Computed values

SiH(CH3)3 on Ru(0001) | r2SCAN+rVV10//rev-vdW-DF2 (remark: the same calculation in rev-vdW-DF2 missed its lab check) | ΔE_ads (negative for stable adsorption): -0.57 eV | ΔE_form with CH4, SiH4 and H2 gases as the energy reference: 0.16 eV
α-Al2O3 in R-3c, In migration by the interstitial mechanism, path: the lowest for long-range travel, charge +3 | r2SCAN (remark: not checked against measurements) | lowest principal value of the elastic dipole difference, saddle point minus orientation-averaged ground state (positive = expansive): -11.9 eV | intermediate principal value of the saddle-point elastic dipole tensor relative to the orientation-averaged ground state (positive = expansive): 0.6 eV | largest principal value of the saddle-point elastic dipole tensor relative to the orientationally averaged ground-state dipole tensor (positive for lattice expansion): 40.2 eV
rock salt AlN with Ca on 4.17% of the cation sites and Ti on 4.17% of the cation sites, stress-free, one quasi-random Al44Ca2Ti2N48 cell | r2SCAN (remark: not checked against measurements) | cell parameter a: 4.090 angstrom
(111)-oriented TiN terminated by a full monolayer of NH instead of the next plane of nitrogen, Mo(CO)6 adsorbed, 0.93 nm² periodic slab model | r2SCAN+rVV10 (remark: not checked against measurements) | energy of molecular adsorption, with negative values meaning bound: -0.46 eV
substitutional Al on the Hf site with a paired O vacancy at the 180° domain boundary on the (010) plane in polar Pca2₁ HfO2, with the tetragonal pattern reversed and the polar layers in register, which is locally Pbca, charge +1, defect at (0, 0, 0) and (0.25, -0.25, 0.25) of the non-polar parent's cell, 3-fold O site, one defect per 53 Å² of wall, wall moving with oxygen staying in its cation tetrahedron | r2SCAN+rVV10 (remark: not checked against measurements; the top may be too high, as the path runs back on itself; uncorrected for its images' field, which can attract the wall) | activation energy for the domain wall to step through the defect (easier direction): 1.196 eV | energy barrier for the domain wall to step through the defect in the harder direction: 1.393 eV | overall DW propagation barrier across the defect site (easier direction): 2.124 eV | overall energy barrier for the domain wall to pass the defect, harder direction: 2.454 eV
Ni2In-type Zr2Al, r²SCAN geometry | HSE06 + Boltzmann transport with a constant mean free path (remark: the same calculation in r2SCAN missed its lab check) | Hall carrier density at 295 K from the absolute value of the average Hall coefficient: 4.27 ×10²² cm⁻³ | Hall mobility per nm of mean free path at 295 K: 1.10 cm²/Vs
niobium disilicide (NbSi2) in P6_222, #180, shear displacement of 1/3[11-20] across the (0001) slip plane, d = 2.19 Å between the atomic planes on either side of the cut | LDA on r2SCAN geometries (remark: not checked against measurements) | unstable stacking-fault energy, relaxed only along the normal: 2131 mJ/m²
vacuum-separated ZrO2 (-101) slab containing 5 cation layers and constructed from the monoclinic structure (space group P21/c), clean surface | PBEsol on r2SCAN+rVV10 geometries (remark: not checked against measurements) | surface formation energy (mean of both faces): 1.3 J m-2 | energy above the bulk monoclinic (P21/c) polymorph: 591.2 meV per cation | magnitude of the vacuum-level step across the film: 0.00 eV
the reaction SiCl3OCH3* → CH3O* + SiCl3* on Si-terminated TaSi2(10-12) | optB88-vdW//rev-vdW-DF2 (remark: the same calculation in rev-vdW-DF2 missed its lab check; DFT didn't follow the whole path) | activation energy (E_a) relative to the adsorbed reactant state: 0.47 eV | E_a,app (from the gas-phase reactant): -0.17 eV
platinum (Pt) in Fm-3m, #225, atomic S_ads on the (111) face, stepped (557) surface, no reconstruction, close-packed A steps separated by 13.6 Å terraces, S adsorbed every 8.3 Å along the step in a threefold hcp site formed by 2 terrace and 1 step-bottom Pt atoms | PBEsol (remark: not checked against measurements; on a coarse k-mesh; may be a saddle) | E − E(most stable step site): 0.49 eV
gas-phase reaction GeH2(NMe2)2 → GeH2(NMe2) + NMe2 | ωB97M-V//PBE0-D3(BJ) (remark: not checked against measurements) | BDE_298: 290.3 kJ/mol | Gibbs free energy change of the reaction at 298 K and 1 bar: 232 kJ/mol | Gibbs free energy change of the reaction at 500 K and 1 bar: 191 kJ/mol | Gibbs free energy change of the reaction at 700 K and 1 bar: 150 kJ/mol
single Br atom on freestanding graphene with one C monovacancy | rev-vdW-DF2 on r2SCAN+rVV10 geometries (remark: r2SCAN+rVV10 missed the one such barrier measured; partly strain, at r2SCAN+rVV10's lattice constant) | transition-state energy for permeation relative to the free atom: 2.85 eV | energy relative to ½ Br2 (at the transition state for passing through): 4.08 eV
β-Ga2O3 in C2/m, C on O's site next to Ge on Ga's site, charge -1, at a 4-fold site of O and a 4-fold site of Ga, Cs symmetry, local vibrational mode: the only one, mainly a stretch of Ge-C | r2SCAN (remark: its lab check passed, but had no case like this) | mode frequency (harmonic): 955 cm-1 | vibrational frequency in the harmonic approximation with the defect's C labelled as ¹³C rather than ¹²C: 921 cm-1
gaseous SiMe2(OiPr), name: isopropoxodimethylsilicon | ωB97M-V//ωB97X-D3(BJ) | silicon 3p content of the orbital containing the added electron in the relaxed negative ion: 53 % | silicon 3s content of the orbital containing the added electron in the relaxed negative ion: 21 % | hydrogen 1s content of the orbital containing the added electron in the relaxed negative ion: 7 % | carbon 2p content of the orbital containing the added electron in the relaxed negative ion: 6 % | oxygen 2p content of the orbital containing the added electron in the relaxed negative ion: 6 % | portion of the geometry-optimised anion's extra-electron orbital falling outside the shells occupied in the free atoms: 5 %
(101) surface of α-cristobalite SiO2 with 4.9 fluorine atoms per square nanometer, etch step (*O)SiF3 + COF2(g) → *OCOF + SiF4(g) (COF2 breaking the last Si-O back bond; once the site has reacted with 2 HF), lateral cell size: 1.63 nm² | HSE06-D3(BJ)//r2SCAN+rVV10 (remark: r2SCAN+rVV10 missed its lab check on barriers) | E_a (from the adsorbed state): 2.21 eV | transition state energy E_TS referenced to the free reactants: 1.84 eV | activation energy of the reverse reaction starting from the adsorbed products: 2.11 eV
one Ir atom on free-standing monolayer 1H-MoS2 with Re in place of one Mo | rev-vdW-DF2 on r2SCAN+rVV10 geometries (remark: not checked against measurements) | penetration barrier through the sheet from the landing site: 3.37 eV